Computed values

Calculations on Bi2AuAgSr2 in P3m1 with r2SCAN+rVV10 yield a resistivity times mean free path along worst axis of 919 ×10⁻¹⁶ Ω m². With r2SCAN, we obtain for pseudowollastonite-type BaGeO3 an electrons per atom (filled shells, Ba 5p) of 6.0, a band centre from the valence band top (filled shells, Ba 5p) of -9.74 eV, an electrons per atom (filled shells, Ge 4s) of 0.6, a band centre from the valence band top (filled shells, Ge 4s) of -6.99 eV, an electrons per atom (filled shells, Ge 4p) of 1.0 and a band centre from the valence band top (filled shells, Ge 4p) of -3.29 eV.